Computed values

DFT (LDA) run on trigonal SnHfS2Te2 (P3m1) finished: E_f = -0.73 eV atom⁻¹
vdW-DF-C09 run on Sc3Se2S2 (C2/m), +3% biaxial strain in the (001) plane finished: density of electronic states g(E) within roughly 0.2 eV on either side of the Fermi level = 0.325 states/eV per atom